r2SCAN+rVV10 gives a Pca2_1 ZrO2 (101) slab in vacuum (4 cation layers) (c as the polar axis, uptake of 3 H2O per surface plus transfer of 1 H⁺ from the positive to the negative surface, cell area 37 Å²) (remark: not checked against measurements) a mean cation Bader charge in cation layer 1 (counted from the polarization's positive face) of 2.68 e, a mean cation Bader charge in cation layer 2 (counted from the polarization's positive face) of 2.68 e, a mean cation Bader charge in cation layer 3 (counted from the polarization's positive face) of 2.69 e and a mean cation Bader charge in cation layer 4 (counted from the polarization's positive face) of 2.68 e.
r2SCAN+rVV10 predicts that a free-standing HfO2 slab (parent phase: monoclinic P21/c, orientation: (001), cation layers: 4) (2 O replaced by 2 F apiece on each surface per 26 Å² cell) (remark: not checked against measurements) has a mean cation Bader charge in cation layer 1 (counted from the surface, mean of both faces) of 2.74 e and a mean cation Bader charge in cation layer 2 (counted from the surface, mean of both faces) of 2.65 e.
r2SCAN+rVV10 gives a substrate-free TiO2 film (tetragonal rutile, P42/mnm) with (100) orientation and 5 layers of cations (pristine surface) (remark: not checked against measurements) a mean cation Bader charge in cation layer 1 (counted from the surface, mean of both faces) of 2.28 e, a mean cation Bader charge in cation layer 2 (counted from the surface, mean of both faces) of 2.36 e and a mean cation Bader charge in cation layer 3 (counted from the surface, mean of both faces) of 2.36 e.
r2SCAN+rVV10 gives an antipolar o-Hf0.5Zr0.5O2 (010) film (Pbca, freestanding, 6 cation layers thick) (Miller indices referred to a 10.0 × 5.2 × 5.1 Å cell, alternating Hf and Zr planes, 2 H2O adsorbed per 51 Å² cell on each surface) (remark: not checked against measurements; sensitive to the arrangement of H) a mean cation Bader charge in cation layer 1 (counted from the face with the higher vacuum level) of 2.66 e, a mean cation Bader charge in cation layer 2 (counted from the face with the higher vacuum level) of 2.67 e, a mean cation Bader charge in cation layer 3 (counted from the face with the higher vacuum level) of 2.67 e, a mean cation Bader charge in cation layer 4 (counted from the face with the higher vacuum level) of 2.67 e, a mean cation Bader charge in cation layer 5 (counted from the face with the higher vacuum level) of 2.67 e and a mean cation Bader charge in cation layer 6 (counted from the face with the higher vacuum level) of 2.66 e.
r2SCAN+rVV10 predicts that an unsupported w-ZnO(10-10) film (P6_3mc, 6 cation layers) (biaxially strained by -2%, no adsorbates) (remark: not checked against measurements) has a mean cation Bader charge in cation layer 1 (counted from the surface, mean of both faces) of 1.24 e, a mean cation Bader charge in cation layer 2 (counted from the surface, mean of both faces) of 1.26 e and a mean cation Bader charge in cation layer 3 (counted from the surface, mean of both faces) of 1.27 e.